Calculated properties

With HSE, we obtain for Ni on Si's site in 3C-SiC (F-43m) (3C polytype, charge +1, spin 1/2, about C3v symmetry, nucleus: C with 3 Si at 1.89 to 1.91 Å and 1 Ni at 1.93 Å, 1.93 Å from the atom with the most spin, mean of 3 alike) a ¹³C hyperfine A-tensor eigenvalue closest to zero of 1.95 MHz, a ¹³C hyperfine tensor eigenvalue with the second-largest absolute value of -12.8 MHz, a principal ¹³C hyperfine coupling constant of largest magnitude of 14.3 MHz and a core polarisation term of the ¹³C isotropic HFCC of 4.12 MHz.